Simulation summary

crystal & symmetry & case & functional & nearest-neighbour B–Se distance, charge state +3 [Å] & nearest-neighbour B–Se distance, charge state +1 [Å] & nearest-neighbour B–Se distance, charge state -1 [Å] \\
\hline
orthorhombic Sb2Se3 & Pnma & interstitial B & r2SCAN+rVV10 & 2.05 & 2.04 & 2.05 \\